Calculated properties

At the GGA-PBE level, a 2D form of ScSbSe2Te (biaxial in-plane strain ε = +0.5%) (remark: doubtful) shows an IP of 6.0 eV. At the GGA-PBEsol level, a 2D form of ordered MoS0.5Se1.5 (biaxial in-plane strain ε = +0.8%) (remark: doubtful) shows an IP of 5.7 eV. According to HSE, a 2D form of ordered AlSe0.5S0.5 (biaxial in-plane strain ε = -0.75%) (remark: doubtful) has an IP of 6.7 eV. At the GGA-PBE level, a 2D form of SnSSe (uniaxial strain εyy = +2.25%, y in-plane and ⊥ shortest lattice vector) shows an IP of 6.1 eV. According to LDA, a sheet of HfS3 (on the lattice of TiS3) has an IP of 5.5 eV. According to GGA-PBE, a 2D form of gallium mononitride has an IP of 5.3 eV. At the r²SCAN level, a 2D form of AlBAs2 (lattice fixed to that of AlBP2) shows an IP of 5.1 eV. At the LDA level, a 2D form of germanium(II) selenide (+4.8% uniaxial strain along the shortest lattice vector, other dimensions fixed) shows an IP of 5.0 eV. At the GGA-PBEsol level, a 2D form of indium(II) selenide shows an IP of 5.4 eV. According to revPBE, a sheet of WSe2 has an IP of 5.0 eV. At the r²SCAN level, a 2D form of ordered Ge0.5Sn0.5Se2 shows an IP of 6.0 eV. According to GGA-PBE, a 2D form of WSSe (remark: doubtful) has an IP of 5.0 eV.